Compound; Space group; measured; Theory; Result
Sc₃AlB; Pm3̄m; -; r²SCAN; "density 2.86 g/cm³; energy above competing phases 162 meV/atom; states at Fermi level 0.97 per eV per atom"
Zr2CN; Fd-3m; -; r²SCAN; "density 6.88 g/cm³; energy above competing phases 8 meV/atom; cohesive energy 7.47 eV/atom; states at Fermi level 0.25 per eV per atom"
Ba3Lu2YInO9; R3; -; r²SCAN; "density 7.14 g/cm³; energy above competing phases 1 meV/atom; cohesive energy 6.11 eV/atom"
InBi₂; P3̄m1; -; LDA; "density 9.76 g/cm³; energy above competing phases 46 meV/atom; states at Fermi level 0.50 per eV per atom"
ScNiIn; P-62m; -; LDA; "density 7.27 g/cm³; energy above competing phases 15 meV/atom; states at Fermi level 0.88 per eV per atom"
LuTaB₄; P6/mmm; -; r²SCAN; "density 11.13 g/cm³; energy above competing phases -38 meV/atom; cohesive energy 7.00 eV/atom; states at Fermi level 0.15 per eV per atom"
MgCd; P4/mmm; -; GGA-PBEsol; "density 5.49 g/cm³; energy above competing phases 13 meV/atom; states at Fermi level 0.34 per eV per atom"
Zn₅(NO₃)₂(OH)₈·2H₂O; C2/m; density 3.02 g/cm³ (single crystal, measured directly); r2SCAN+rVV10; "density 3.16 g/cm³; energy above competing phases -7 meV/atom; cohesive energy 3.74 eV/atom"
lanthanum orthotantalate; C2/c; -; r²SCAN; "density 7.69 g/cm³; cohesive energy 7.39 eV/atom"
MgAlAsSe; R3m; -; r2SCAN+rVV10; "density 3.51 g/cm³; cohesive energy 3.82 eV/atom"
CaCo₅O₁₀; P1̄; -; r2SCAN+U; "density 5.46 g/cm³; energy above competing phases 45 meV/atom"
CsInBi₂Sb₂; Pnma; -; r²SCAN; "density 6.23 g/cm³; energy above competing phases -3 meV/atom; cohesive energy 2.44 eV/atom"
CuNOF₄; I4cm; -; r2SCAN+rVV10; "density 3.12 g/cm³; energy above competing phases 39 meV/atom; cohesive energy 3.34 eV/atom"
barium hexafluorostannate; R3̄; -; r²SCAN; "density 5.26 g/cm³; energy above competing phases -105 meV/atom; cohesive energy 4.69 eV/atom"
LaRhPdSn₂; P2₁/m; -; r²SCAN; "density 8.70 g/cm³; energy above competing phases -9 meV/atom; cohesive energy 4.84 eV/atom; states at Fermi level 0.56 per eV per atom"
PdPt4Ga12; P-3m1; -; r²SCAN; "density 9.51 g/cm³; energy above competing phases 50 meV/atom; cohesive energy 4.05 eV/atom; states at Fermi level 0.39 per eV per atom"